When orthorhombic Zn5S3SeTe (Imm2) is calculated with r2SCAN, the cell parameter a is 3.967 angstrom, the length of lattice vector b is 3.968 angstrom and the cell length c is 27.73 angstrom.